{"compound": "amorphous In-Ga-Zn-O (In:Ga:Zn = 1:4:1)", "system": "O vacancy holding one H (charge 0; as H on metal; the missing O was bonded to 1 In, 1 Ga and 1 Zn; nearest metals Ga at 1.7 Å, In at 1.8 Å, Zn at 2.1 Å, Ga at 3.5 Å and Zn at 3.6 Å)", "method": "LAK on r²SCAN geometries", "remark": "not checked against measurements; a learned potential made the glass; it may ionize in a larger cell; this form is never the stable one in HSE06", "standard deviation of the full EPR spectrum due to In, Ga and H hyperfine splittings [mT]": 171.1, "root-mean-square width of the entire electron spin resonance spectrum arising from indium, gallium and hydrogen hyperfine interactions (neglecting the nucleus that broadens it most) [mT]": 49.8, "spin-density participation ratio normalised to a cell of about 170 atoms": 0.051}
{"compound": "a-InZnO (In:Zn = 2:1)", "system": "O vacancy (charge +1)", "method": "LAK on r²SCAN geometries", "remark": "not checked against measurements; a learned potential made the glass; such forms are almost never the stable ones; most sites may ionize in a larger cell; some sites aren't minima in HSE06", "mean overall electron spin resonance rms line width due to In, Ga and H hyperfine structure across 11 sites [mT]": 366.7, "σ of the entire EPR pattern (In, Ga and H hfs), min of 11 sites [mT]": 219.9, "σ of the entire EPR pattern (In, Ga and H hfs), max of 11 sites [mT]": 452.7, "standard deviation (1σ) across 11 sites of the overall rms ESR linewidth from In, Ga and H hyperfine coupling [mT]": 87.1}
{"compound": "amorphous-phase InGaZnO4", "system": "O vacancy holding one H (charge 0; as H on metal; the missing O was bonded to 2 In, 1 Ga and 1 Zn; nearest metals Ga at 2.1 Å, In at 2.2 Å, Zn at 2.3 Å, In at 2.3 Å and Zn at 3.3 Å)", "method": "HSE06 on r²SCAN geometries", "remark": "not checked against measurements; a learned potential made the glass; the structure isn't a minimum in HSE06; it may ionize in a larger cell; this form is never the stable one in HSE06", "standard deviation of the full EPR spectrum due to In, Ga and H hyperfine splittings [mT]": 725.7, "root-mean-square width of the entire electron spin resonance spectrum arising from indium, gallium and hydrogen hyperfine interactions (neglecting the nucleus that broadens it most) [mT]": 12.5, "spin-density participation ratio normalised to a cell of about 170 atoms": 0.026}
{"compound": "amorphous In-Ga-Zn-O (In:Ga:Zn = 1:3:6)", "system": "interstitial H (charge 0; as H on metal; nearest metals Zn at 1.7 Å, Zn at 1.7 Å, Ga at 2.8 Å, Zn at 2.8 Å and Zn at 3.1 Å)", "method": "r2SCAN meta-GGA", "remark": "not checked against measurements; a learned potential made the glass; the structure isn't a minimum in HSE06; this form is never the stable one in HSE06", "standard deviation of the full EPR spectrum due to In, Ga and H hyperfine splittings [mT]": 11.7, "root-mean-square width of the entire electron spin resonance spectrum arising from indium, gallium and hydrogen hyperfine interactions (neglecting the nucleus that broadens it most) [mT]": 1.7, "spin-density participation ratio normalised to a cell of about 150 atoms": 0.065}
{"compound": "a-InZnO (In:Zn = 1:3)", "system": "O vacancy (charge +1; the missing O was bonded to 2 In and 2 Zn; nearest metals In at 2.0 Å, Zn at 2.4 Å, In at 2.5 Å, Zn at 2.7 Å and Zn at 2.8 Å)", "method": "HSE06 on r²SCAN geometries", "remark": "not checked against measurements; a learned potential made the glass; it may ionize in a larger cell; this form is never the stable one in HSE06", "standard deviation of the full EPR spectrum due to In, Ga and H hyperfine splittings [mT]": 223.3, "root-mean-square width of the entire electron spin resonance spectrum arising from indium, gallium and hydrogen hyperfine interactions (neglecting the nucleus that broadens it most) [mT]": 27.8, "spin-density participation ratio normalised to a cell of about 150 atoms": 0.071}
{"compound": "amorphous In-Ga-Zn-O (In:Ga:Zn = 5:1:6)", "system": "O vacancy (charge +1; the missing O was bonded to 1 In and 3 Zn; nearest metals In at 2.0 Å, Zn at 2.4 Å, Zn at 2.5 Å, Zn at 2.7 Å and Zn at 3.7 Å)", "method": "r2SCAN meta-GGA", "remark": "not checked against measurements; a learned potential made the glass; this form is never the stable one in HSE06", "standard deviation of the full EPR spectrum due to In, Ga and H hyperfine splittings [mT]": 467.3, "root-mean-square width of the entire electron spin resonance spectrum arising from indium, gallium and hydrogen hyperfine interactions (neglecting the nucleus that broadens it most) [mT]": 12.0, "spin-density participation ratio normalised to a cell of about 160 atoms": 0.033}
{"compound": "amorphous In-Ga-Zn-O (In:Ga:Zn = 2:1:3)", "system": "interstitial H (charge 0; as H on metal; nearest metals Zn at 1.7 Å, In at 2.0 Å, Zn at 2.8 Å, Zn at 2.9 Å and Zn at 3.0 Å)", "method": "r2SCAN meta-GGA", "remark": "not checked against measurements; a learned potential made the glass; the structure isn't a minimum in HSE06; this form is never the stable one in HSE06", "standard deviation of the full EPR spectrum due to In, Ga and H hyperfine splittings [mT]": 18.2, "root-mean-square width of the entire electron spin resonance spectrum arising from indium, gallium and hydrogen hyperfine interactions (neglecting the nucleus that broadens it most) [mT]": 13.1, "spin-density participation ratio normalised to a cell of about 160 atoms": 0.057}
{"compound": "amorphous Ga2O3", "system": "O vacancy holding one H (charge 0; as H on metal; the missing O was bonded to 3 Ga; nearest metals Ga at 1.7 Å, Ga at 1.8 Å, Ga at 1.9 Å, Ga at 3.3 Å and Ga at 3.3 Å)", "method": "HSE06 on r²SCAN geometries", "remark": "not checked against measurements; a learned potential made the glass; this form is never the stable one in HSE06", "standard deviation of the full EPR spectrum due to In, Ga and H hyperfine splittings [mT]": 117.7, "root-mean-square width of the entire electron spin resonance spectrum arising from indium, gallium and hydrogen hyperfine interactions (neglecting the nucleus that broadens it most) [mT]": 26.6, "spin-density participation ratio normalised to a cell of about 180 atoms": 0.031}
{"compound": "amorphous-phase In2O3", "system": "O vacancy (charge +1; the missing O was bonded to 4 In; nearest metals In at 1.9 Å, In at 2.2 Å, In at 2.3 Å, In at 2.6 Å and In at 3.6 Å)", "method": "HSE06 on r²SCAN geometries", "remark": "not checked against measurements; a learned potential made the glass; it may ionize in a larger cell; this form is never the stable one in HSE06", "standard deviation of the full EPR spectrum due to In, Ga and H hyperfine splittings [mT]": 243.3, "root-mean-square width of the entire electron spin resonance spectrum arising from indium, gallium and hydrogen hyperfine interactions (neglecting the nucleus that broadens it most) [mT]": 89.7, "spin-density participation ratio normalised to a cell of about 180 atoms": 0.060}
{"compound": "a-GaZnO (Ga:Zn = 5:1)", "system": "O vacancy holding one H (charge 0; as H on metal; the missing O was bonded to 3 Ga; nearest metals Ga at 1.3 Å, Ga at 1.7 Å, Ga at 2.8 Å, Ga at 3.3 Å and Ga at 3.5 Å)", "method": "r2SCAN meta-GGA", "remark": "not checked against measurements; a learned potential made the glass; this form is never the stable one in HSE06", "standard deviation of the full EPR spectrum due to In, Ga and H hyperfine splittings [mT]": 80.6, "root-mean-square width of the entire electron spin resonance spectrum arising from indium, gallium and hydrogen hyperfine interactions (neglecting the nucleus that broadens it most) [mT]": 40.6, "spin-density participation ratio normalised to a cell of about 170 atoms": 0.050}
{"compound": "a-InGaO (In:Ga = 1:2)", "system": "O vacancy (charge +1; the missing O was bonded to 1 In and 2 Ga; nearest metals Ga at 1.7 Å, In at 1.9 Å, Ga at 2.3 Å, In at 2.7 Å and Ga at 3.5 Å)", "method": "LAK on r²SCAN geometries", "remark": "not checked against measurements; a learned potential made the glass; this form is never the stable one in HSE06", "standard deviation of the full EPR spectrum due to In, Ga and H hyperfine splittings [mT]": 134.6, "root-mean-square width of the entire electron spin resonance spectrum arising from indium, gallium and hydrogen hyperfine interactions (neglecting the nucleus that broadens it most) [mT]": 68.2, "spin-density participation ratio normalised to a cell of about 180 atoms": 0.035}
{"compound": "amorphous In-Ga-Zn-O (In:Ga:Zn = 1:1:2)", "system": "O vacancy (charge +1; the missing O was bonded to 1 In, 1 Ga and 2 Zn; nearest metals Zn at 1.9 Å, Zn at 1.9 Å, In at 2.2 Å, Ga at 2.9 Å and Ga at 3.6 Å)", "method": "LAK on r²SCAN geometries", "remark": "not checked against measurements; a learned potential made the glass; it may ionize in a larger cell; this form is never the stable one in HSE06", "standard deviation of the full EPR spectrum due to In, Ga and H hyperfine splittings [mT]": 17.8, "root-mean-square width of the entire electron spin resonance spectrum arising from indium, gallium and hydrogen hyperfine interactions (neglecting the nucleus that broadens it most) [mT]": 13.2, "spin-density participation ratio normalised to a cell of about 160 atoms": 0.070}
{"compound": "amorphous In-Ga-Zn-O (In:Ga:Zn = 3:2:1)", "system": "O vacancy holding one H (charge 0; as H on metal; the missing O was bonded to 3 In; nearest metals In at 2.0 Å, In at 2.3 Å, In at 2.5 Å, In at 3.0 Å and In at 3.5 Å)", "method": "LAK on r²SCAN geometries", "remark": "not checked against measurements; a learned potential made the glass; it may ionize in a larger cell; this form is never the stable one in HSE06", "standard deviation of the full EPR spectrum due to In, Ga and H hyperfine splittings [mT]": 310.4, "root-mean-square width of the entire electron spin resonance spectrum arising from indium, gallium and hydrogen hyperfine interactions (neglecting the nucleus that broadens it most) [mT]": 160.2, "spin-density participation ratio normalised to a cell of about 170 atoms": 0.055}
{"compound": "amorphous In-Ga-Zn-O (In:Ga:Zn = 1:1:4)", "system": "O vacancy holding one H (charge 0; as H on metal; the missing O was bonded to 4 Zn; nearest metals Zn at 1.5 Å, Zn at 2.3 Å, Zn at 2.9 Å, Zn at 3.1 Å and Zn at 3.2 Å)", "method": "LAK on r²SCAN geometries", "remark": "not checked against measurements; a learned potential made the glass; it may ionize in a larger cell; this form is never the stable one in HSE06", "standard deviation of the full EPR spectrum due to In, Ga and H hyperfine splittings [mT]": 5.4, "root-mean-square width of the entire electron spin resonance spectrum arising from indium, gallium and hydrogen hyperfine interactions (neglecting the nucleus that broadens it most) [mT]": 4.6, "spin-density participation ratio normalised to a cell of about 160 atoms": 0.048}
{"compound": "a-GaZnO (Ga:Zn = 1:5)", "system": "O vacancy (charge +1; the missing O was bonded to 1 Ga and 2 Zn; nearest metals Ga at 1.7 Å, Zn at 1.9 Å, Zn at 2.3 Å, Zn at 3.3 Å and Zn at 3.6 Å)", "method": "LAK on r²SCAN geometries", "remark": "not checked against measurements; a learned potential made the glass; the structure isn't a minimum in HSE06; this form is never the stable one in HSE06", "standard deviation of the full EPR spectrum due to In, Ga and H hyperfine splittings [mT]": 70.8, "root-mean-square width of the entire electron spin resonance spectrum arising from indium, gallium and hydrogen hyperfine interactions (neglecting the nucleus that broadens it most) [mT]": 0.6, "spin-density participation ratio normalised to a cell of about 150 atoms": 0.048}
{"compound": "a-InZnO (In:Zn = 1:5)", "system": "interstitial H (charge 0; as H on metal; nearest metals Zn at 1.7 Å, Zn at 1.7 Å, In at 2.8 Å, Zn at 3.0 Å and In at 3.0 Å)", "method": "r2SCAN meta-GGA", "remark": "not checked against measurements; a learned potential made the glass; the structure isn't a minimum in HSE06; this form is never the stable one in HSE06", "standard deviation of the full EPR spectrum due to In, Ga and H hyperfine splittings [mT]": 8.6, "root-mean-square width of the entire electron spin resonance spectrum arising from indium, gallium and hydrogen hyperfine interactions (neglecting the nucleus that broadens it most) [mT]": 7.2, "spin-density participation ratio normalised to a cell of about 150 atoms": 0.102}
{"compound": "amorphous In-Ga-Zn-O (In:Ga:Zn = 2:3:1)", "system": "O vacancy (charge +1; the missing O was bonded to 1 In and 2 Ga; nearest metals Ga at 1.8 Å, In at 1.9 Å, Ga at 2.8 Å, Ga at 3.2 Å and Ga at 3.6 Å)", "method": "HSE06 on r²SCAN geometries", "remark": "not checked against measurements; a learned potential made the glass; this form is never the stable one in HSE06", "standard deviation of the full EPR spectrum due to In, Ga and H hyperfine splittings [mT]": 217.7, "root-mean-square width of the entire electron spin resonance spectrum arising from indium, gallium and hydrogen hyperfine interactions (neglecting the nucleus that broadens it most) [mT]": 43.0, "spin-density participation ratio normalised to a cell of about 170 atoms": 0.042}
{"compound": "amorphous In-Ga-Zn oxide (In:Ga:Zn = 1:2:1)", "system": "O vacancy holding one H (charge 0; as H on metal; the missing O was bonded to 1 In and 2 Ga; nearest metals Ga at 1.9 Å, In at 2.6 Å, Ga at 2.7 Å, In at 3.0 Å and In at 3.6 Å)", "method": "LAK on r²SCAN geometries", "remark": "not checked against measurements; a learned potential made the glass; this form is never the stable one in HSE06", "standard deviation of the full EPR spectrum due to In, Ga and H hyperfine splittings [mT]": 797.0, "root-mean-square width of the entire electron spin resonance spectrum arising from indium, gallium and hydrogen hyperfine interactions (neglecting the nucleus that broadens it most) [mT]": 10.6, "spin-density participation ratio normalised to a cell of about 170 atoms": 0.025}
{"compound": "amorphous In-Ga-Zn-O (In:Ga:Zn = 4:1:1)", "system": "O vacancy (charge +1; the missing O was bonded to 2 In and 1 Ga; nearest metals In at 1.9 Å, In at 2.0 Å, Ga at 2.8 Å, In at 3.2 Å and In at 4.0 Å)", "method": "LAK on r²SCAN geometries", "remark": "not checked against measurements; a learned potential made the glass; it may ionize in a larger cell; this form is never the stable one in HSE06", "standard deviation of the full EPR spectrum due to In, Ga and H hyperfine splittings [mT]": 278.4, "root-mean-square width of the entire electron spin resonance spectrum arising from indium, gallium and hydrogen hyperfine interactions (neglecting the nucleus that broadens it most) [mT]": 154.1, "spin-density participation ratio normalised to a cell of about 170 atoms": 0.063}
{"compound": "amorphous In-Ga-Zn-O (In:Ga:Zn = 5:1:3)", "system": "O vacancy (charge +1; the missing O was bonded to 4 In; nearest metals In at 2.0 Å, In at 2.3 Å, In at 2.4 Å, In at 2.6 Å and In at 3.7 Å)", "method": "LAK on r²SCAN geometries", "remark": "not checked against measurements; a learned potential made the glass; it may ionize in a larger cell; this form is never the stable one in HSE06", "standard deviation of the full EPR spectrum due to In, Ga and H hyperfine splittings [mT]": 369.2, "root-mean-square width of the entire electron spin resonance spectrum arising from indium, gallium and hydrogen hyperfine interactions (neglecting the nucleus that broadens it most) [mT]": 17.8, "spin-density participation ratio normalised to a cell of about 170 atoms": 0.040}
{"compound": "a-InZnO (In:Zn = 1:1)", "system": "interstitial H (charge 0; as H on metal; nearest metals Zn at 1.7 Å, Zn at 1.8 Å, In at 2.4 Å, Zn at 3.2 Å and In at 3.3 Å)", "method": "r2SCAN meta-GGA", "remark": "not checked against measurements; a learned potential made the glass; the structure isn't a minimum in HSE06; this form is never the stable one in HSE06", "standard deviation of the full EPR spectrum due to In, Ga and H hyperfine splittings [mT]": 12.9, "root-mean-square width of the entire electron spin resonance spectrum arising from indium, gallium and hydrogen hyperfine interactions (neglecting the nucleus that broadens it most) [mT]": 9.9, "spin-density participation ratio normalised to a cell of about 160 atoms": 0.064}
{"compound": "a-GaZnO (Ga:Zn = 1:2)", "system": "interstitial H (charge 0; as H on metal; nearest metals Zn at 1.8 Å, Zn at 2.3 Å, Zn at 2.4 Å, Ga at 2.7 Å and Ga at 2.8 Å)", "method": "LAK on r²SCAN geometries", "remark": "not checked against measurements; a learned potential made the glass; the structure isn't a minimum in HSE06; this form is never the stable one in HSE06", "standard deviation of the full EPR spectrum due to In, Ga and H hyperfine splittings [mT]": 18.1, "root-mean-square width of the entire electron spin resonance spectrum arising from indium, gallium and hydrogen hyperfine interactions (neglecting the nucleus that broadens it most) [mT]": 2.1, "spin-density participation ratio normalised to a cell of about 160 atoms": 0.030}
{"compound": "a-GaZnO (Ga:Zn = 1:1)", "system": "interstitial H (charge 0; as H on metal; nearest metals Zn at 1.7 Å, Zn at 1.9 Å, Ga at 3.1 Å, Zn at 3.4 Å and Ga at 3.6 Å)", "method": "HSE06 on r²SCAN geometries", "remark": "not checked against measurements; a learned potential made the glass; the structure isn't a minimum in HSE06; this form is never the stable one in HSE06", "standard deviation of the full EPR spectrum due to In, Ga and H hyperfine splittings [mT]": 14.6, "root-mean-square width of the entire electron spin resonance spectrum arising from indium, gallium and hydrogen hyperfine interactions (neglecting the nucleus that broadens it most) [mT]": 2.0, "spin-density participation ratio normalised to a cell of about 160 atoms": 0.037}
{"compound": "a-InGaO (In:Ga = 2:1)", "system": "O vacancy (charge +1; the missing O was bonded to 2 In and 1 Ga; nearest metals Ga at 1.9 Å, In at 2.0 Å, In at 2.7 Å, In at 3.3 Å and In at 3.5 Å)", "method": "HSE06 on r²SCAN geometries", "remark": "not checked against measurements; a learned potential made the glass; it may ionize in a larger cell; this form is never the stable one in HSE06", "standard deviation of the full EPR spectrum due to In, Ga and H hyperfine splittings [mT]": 121.7, "root-mean-square width of the entire electron spin resonance spectrum arising from indium, gallium and hydrogen hyperfine interactions (neglecting the nucleus that broadens it most) [mT]": 49.5, "spin-density participation ratio normalised to a cell of about 180 atoms": 0.045}
{"compound": "amorphous Ga-Zn oxide (Ga:Zn = 2:1)", "system": "O vacancy (charge +1; the missing O was bonded to 2 Ga and 1 Zn; nearest metals Zn at 1.6 Å, Ga at 1.7 Å, Ga at 2.7 Å, Ga at 3.2 Å and Ga at 3.5 Å)", "method": "LAK on r²SCAN geometries", "remark": "not checked against measurements; a learned potential made the glass; this form is never the stable one in HSE06", "standard deviation of the full EPR spectrum due to In, Ga and H hyperfine splittings [mT]": 96.1, "root-mean-square width of the entire electron spin resonance spectrum arising from indium, gallium and hydrogen hyperfine interactions (neglecting the nucleus that broadens it most) [mT]": 1.6, "spin-density participation ratio normalised to a cell of about 170 atoms": 0.034}
{"compound": "amorphous In-Ga-Zn-O (In:Ga:Zn = 3:1:1)", "system": "O vacancy holding one H (charge 0; with one electron trapped on metals)", "method": "r2SCAN meta-GGA", "remark": "not checked against measurements; a learned potential made the glass; such forms are almost never the stable ones; most sites may ionize in a larger cell", "mean overall electron spin resonance rms line width due to In, Ga and H hyperfine structure across 5 sites [mT]": 328.4, "σ of the entire EPR pattern (In, Ga and H hfs), min of 5 sites [mT]": 142.4, "σ of the entire EPR pattern (In, Ga and H hfs), max of 5 sites [mT]": 464.3, "standard deviation (1σ) across 5 sites of the overall rms ESR linewidth from In, Ga and H hyperfine coupling [mT]": 129.6}
{"compound": "a-InGaO (In:Ga = 1:1)", "system": "O vacancy (charge +1; the missing O was bonded to 1 In and 2 Ga; nearest metals Ga at 1.7 Å, Ga at 1.8 Å, In at 2.5 Å, In at 3.5 Å and In at 3.8 Å)", "method": "HSE06 on r²SCAN geometries", "remark": "not checked against measurements; a learned potential made the glass; this form is never the stable one in HSE06", "standard deviation of the full EPR spectrum due to In, Ga and H hyperfine splittings [mT]": 61.3, "root-mean-square width of the entire electron spin resonance spectrum arising from indium, gallium and hydrogen hyperfine interactions (neglecting the nucleus that broadens it most) [mT]": 27.0, "spin-density participation ratio normalised to a cell of about 180 atoms": 0.039}
{"compound": "amorphous In-Ga-Zn-O (In:Ga:Zn = 2:1:1)", "system": "O vacancy (charge +1; the missing O was bonded to 1 In, 1 Ga and 1 Zn; nearest metals Ga at 1.8 Å, In at 2.3 Å, Zn at 2.6 Å, Ga at 3.4 Å and Zn at 3.5 Å)", "method": "HSE06 on r²SCAN geometries", "remark": "not checked against measurements; a learned potential made the glass; it may ionize in a larger cell; this form is never the stable one in HSE06", "standard deviation of the full EPR spectrum due to In, Ga and H hyperfine splittings [mT]": 93.2, "root-mean-square width of the entire electron spin resonance spectrum arising from indium, gallium and hydrogen hyperfine interactions (neglecting the nucleus that broadens it most) [mT]": 56.0, "spin-density participation ratio normalised to a cell of about 170 atoms": 0.038}
{"compound": "a-InGaO (In:Ga = 1:5)", "system": "interstitial H (charge 0; as H on metal; nearest metals Ga at 2.2 Å, In at 2.8 Å, Ga at 2.8 Å, Ga at 3.0 Å and Ga at 3.1 Å)", "method": "HSE06 on r²SCAN geometries", "remark": "not checked against measurements; a learned potential made the glass; the structure isn't a minimum in HSE06; this form is never the stable one in HSE06", "standard deviation of the full EPR spectrum due to In, Ga and H hyperfine splittings [mT]": 24.7, "root-mean-square width of the entire electron spin resonance spectrum arising from indium, gallium and hydrogen hyperfine interactions (neglecting the nucleus that broadens it most) [mT]": 8.3, "spin-density participation ratio normalised to a cell of about 180 atoms": 0.015}
{"compound": "amorphous In-Ga-Zn oxide (In:Ga:Zn = 2:1:2)", "system": "O vacancy (charge +1; the missing O was bonded to 2 In and 1 Ga; nearest metals In at 1.7 Å, In at 2.1 Å, Ga at 2.1 Å, Ga at 3.2 Å and Zn at 3.4 Å)", "method": "HSE06 on r²SCAN geometries", "remark": "not checked against measurements; a learned potential made the glass; it may ionize in a larger cell; this form is never the stable one in HSE06", "standard deviation of the full EPR spectrum due to In, Ga and H hyperfine splittings [mT]": 287.6, "root-mean-square width of the entire electron spin resonance spectrum arising from indium, gallium and hydrogen hyperfine interactions (neglecting the nucleus that broadens it most) [mT]": 85.4, "spin-density participation ratio normalised to a cell of about 160 atoms": 0.052}